Computed values

Within MS-B86bl, Cd2Hg4Se3Te3 (P3m1) is found to have a formation energy per atom of -0.3 eV/atom.
Within MACE-MPA-0 (machine-learned potential), PuPt (Pm-3m) is found to have a formation energy per atom of -0.8 eV/atom.
PbFeC2O6 (R-3m) was studied in optB88-vdW (remark: doubtful: it includes the strain energy of another functional's geometry), where its formation energy per atom equals -1.4 eV/atom.
Within r²SCAN, Mn3Cu2IrSi6 (C2/m) is found to have a formation energy per atom of 0.0 eV/atom.
HfTi2Cr2N5 (R-3m) was studied in DFT-LDA (remark: not the ground state; doubtful: it includes the strain energy of another functional's geometry), where its formation energy per atom equals -1.5 eV/atom.
Sn4TeS7 (P3m1) was studied in MACE-MPA-0+D3(BJ) (machine-learned potential), where its formation energy per atom equals -0.5 eV/atom.
PdPtNi2Si4 (P1) (P1 ordering, 67% unlike pairs) was studied in optB88-vdW (remark: doubtful: it includes the strain energy of another functional's geometry), where its formation energy per atom equals -0.5 eV/atom.
Within GGA-PBEsol, Mg4TiSnO8 (P-1) is found to have a formation energy per atom of -2.6 eV/atom.